Simulation summary

1. KLaNbRuO6 in F-43m: vdW-DF-cx (remark: doubtful) electronic density of states near the Fermi level (within about 0.2 eV) 0.436 states/eV per atom, max. atomic spin moment ms 0.000 μ_B